With HSE, we obtain for barium gallium germanide (Ba$_{4}$GaGe$_{7}$) (P$\bar{6}$m2) (remark: doubtful: the cell and its end members may not have kept one structure) a mixing enthalpy with respect to P6/mmm BaGa$_{2}$ and P6/mmm BaGe$_{2}$ of -17.60 meV atom⁻¹.